CsAsS (C2/m) by HSE06 → calculated band gap 1.2 eV
FrIF4 (I4/mcm) by HSE06 → calculated band gap 4.6 eV
YCo4Ge2 (P42/mnm) by r²SCAN → magnetic moment at the Y site -0.05 Bohr magnetons, magnetic moment at the Co site 1.68 Bohr magnetons
Sr6RhPd2 (P21/c) by r²SCAN → N(EF) 0.57 per eV per atom
CeSnCl6 (P-31c) by r²SCAN+rVV10 → E_f -1.9 eV atom⁻¹
Fe10O11 (P-1) by r²SCAN+U → cell volume per atom 10 Å^3/atom
PtAl2Br8 (C2/m) by r²SCAN+rVV10 → m*_DOS (electrons) 10 m₀, Nc at 300 K 8.4e+20 per cm³, E_CB2 − E_CB1 2.42 eV, effective mass of a hole (m*h) 9.4 m₀, density of states effective mass of holes 11 m₀, effective DOS Nv (T = 300 K) 9.7e+20 per cm³
RbNaTaBr6 (P-31c) by r²SCAN+rVV10 → calculated Eg (direct) 0.38 eV, calculated energy gap including spin-orbit interaction 0.33 eV
La6AsTe5 (C2/m) by r²SCAN+rVV10 → E_f -1.9 eV atom⁻¹
Ba2Pt4ZnGe3 (P-4m2) by r²SCAN → Ba-5d N(EF) per eV per Ba atom 0.59, Pt-5d N(EF) per eV per Pt atom 0.36, Zn-3d N(EF) per eV per Zn atom 0.011, Ge-4s N(EF) per eV per Ge atom 0.051, Ge-4p N(EF) per eV per Ge atom 0.69
SrSnTe2 (P21/c) by r²SCAN+rVV10 → E_f -1.1 eV atom⁻¹
Rb2VTe3 (P-1) by r²SCAN+rVV10 → cell volume per atom 40 Å^3/atom
NaRhP2O7 (P21) by r²SCAN → energy above the convex hull 0.0 meV per atom, cohesive energy per atom 5.07 eV atom⁻¹, density 3.81 g/cc
RaMnF6 (R-3m) by r²SCAN+U → magnetisation μ0M 0.30 T
Ca(O2)2 (P2/m) by r²SCAN+rVV10 → rate of change of the band gap with pressure -30.1 meV/GPa, calculated ∂Eg/∂(ln V) 0.80 eV, calculated rate of change of the minimum vertical gap with the natural logarithm of volume 0.28 eV, d(log moment)/d(log volume) 0.23, K 26.6 GPa
K4La3US8 (R-3m) by r²SCAN+rVV10 → mean Bader effective charge QB of K 0.81 e, mean Bader effective charge QB of La 1.90 e, mean Bader effective charge QB of U 1.97 e, mean Bader effective charge QB of S -1.36 e
LaY2Al (Immm) by r²SCAN → optical absorption per unit volume of a small spherical particle in water between 400 and 700 nm 17 μm²/μm³, optical absorption per unit volume of a small spherical particle in water between 700 and 1350 nm 4.9 μm²/μm³
Ta (P63/mmc) by r²SCAN → E_f 0.1 eV atom⁻¹
K3AgPb2O6 (C2/m) by r²SCAN shifted to the HSE06 gap → zero-frequency electronic refractive index 2.07, optical permittivity ε_opt 4.30, RI at 589 nm 2.17, zero-frequency electronic birefringence Δn(0) 0.117, birefringence Δn at 589 nm 0.119, lowest photon energy with direct absorption coefficient α_dir ≥ 1 μm⁻¹ 1.78 eV
ScZnAlGe2 (P3m1) by r²SCAN → interband ε2 at 0.5 eV 4.0, interband ε2 at 0.75 eV 8.3, interband ε2 at 1 eV 17, interband ε2 at 1.25 eV 23, interband ε2 at 1.5 eV 25, interband ε2 at 2 eV 18
K2AsHF6 (P1) by r²SCAN shifted to the HSE06 gap → 589 nm refractive index along an indicatrix axis inclined at 48° to a 1.40, 589 nm refractive index along an indicatrix axis inclined at 47° to a 1.44, index of refraction at 589 nm for light polarized 20° from the c-axis 1.47
Co2SeS3 (P-3m1) by r²SCAN+rVV10 → mean Bader effective charge QB of Co 0.69 e, mean Bader effective charge QB of Se -0.12 e, mean Bader effective charge QB of S -0.42 e
Cs4PrAc3S8 (R-3m) by r²SCAN+rVV10 → mh (∥ ab) 1.8 m₀, effective hole mass along the crystallographic c axis 2.4 m₀
C15H10N4 (P-1) by r²SCAN+rVV10 → C44 2.3 GPa, C55 6.1 GPa, C66 2.1 GPa, C14 0.7 GPa, C15 -0.5 GPa, C16 -0.4 GPa